Calculated properties

aqueous Si-O scission with HF$_{2}$⁻ as the etching species (Si(OH)$_{2}$F-OSi(OH)$_{3}$ cluster for SiO$_{2}$), no additional explicit waters, 1 M etchant, associative pathway by r2SCAN-D4/SMD//B3LYP-D4 (remark: this method missed its lab check; the change with temperature is unreliable; with so few waters the barrier may be far off) => log10 of the Eyring rate per bond in s⁻¹ (80 °C, 1 mol/L of etchant) 7.3